initially clean m-HfO2(001) after O → 2 F exchange at 0.9 O/nm² (rearranged structure), reaction O(surface) + 2 HF(g) → 2 F(surface) + H2O(g), surface unit cell of 1.05 nm² by HSE06//r2SCAN+rVV10 (remark: not checked against measurements; a rebuilt layer, which a real surface needn't reach) => average reaction energy from zero to this coverage -2.77 eV
otherwise bare (10-10) surface of β-Si3N4 with 6.0 Cl adatoms per nm², reaction 1/2 Cl2(g) → Cl(surface), surface unit cell of 1.32 nm² by rev-vdW-DF2//r2SCAN+rVV10 (remark: not checked against measurements; a rebuilt layer, which a real surface needn't reach) => average reaction energy from zero to this coverage -2.13 eV, mean energy of reaction for raising the coverage from 4.5 per nm² to this value -1.07 eV
initially bare Pd(111), after adsorbing 5.1 H per nm², reaction H(g) → H(surface), 0.79 nm² cell by r2SCAN+rVV10 (remark: this method missed its lab check; its electronic state is in doubt; r2SCAN+rVV10's magnetism here may be an artefact) => average reaction energy from zero to this coverage -2.97 eV
O-precovered Mo(110) (θ_O = 0.5 ML, 2×1, threefold hollows) after F adsorption to a coverage of 7.2 nm⁻², reaction HF(g) → F(surface) + 1/2 H2(g), surface unit cell of 1.12 nm² by rev-vdW-DF2//r2SCAN+rVV10 (remark: r2SCAN+rVV10 missed its lab check; a rebuilt layer, which a real surface needn't reach) => average reaction energy from zero to this coverage -1.00 eV
bare Cu(100) following bromine adsorption, 3.9 × 10¹⁴ cm⁻² Br added, reaction 1/2 Br2(g) → Br(surface), surface unit cell of 1.01 nm² by rev-vdW-DF2//r2SCAN+rVV10 (remark: r2SCAN+rVV10 missed its lab check) => average reaction energy from zero to this coverage -2.02 eV, mean energy of reaction for raising the coverage from 1.0 per nm² to this value -2.03 eV
rearranged F-containing amorphous SiO2 after replacement of 2.1 O/nm² with 2 F each, reaction O(surface) + F2(g) → 2 F(surface) + 1/2 O2(g), surface unit cell of 1.45 nm² by r2SCAN+rVV10 (remark: not checked against measurements; one patch of a glass that a learned potential made) => average reaction energy from zero to this coverage -4.28 eV
GaN(0001) with every outermost Ga singly capped (OH:H2O = 3:1), following OH → Cl ligand exchange at 2.9 nm⁻², reaction OH(surface) + 1/2 Cl2(g) → Cl(surface) + 1/2 O2(g) + 1/2 H2(g), surface unit cell of 1.05 nm² by r2SCAN+rVV10 (remark: not checked against measurements; the polar slab has an unscreened field; the starting surface has a lower form) => average reaction energy from zero to this coverage 0.95 eV
initially bare Al(111), after adsorbing 1.2 N per nm², reaction 1/2 N2(g) → N(surface), 0.83 nm² cell by rev-vdW-DF2//r2SCAN+rVV10 (remark: r2SCAN+rVV10 missed its lab check; a rebuilt layer, which a real surface needn't reach) => average reaction energy from zero to this coverage -1.25 eV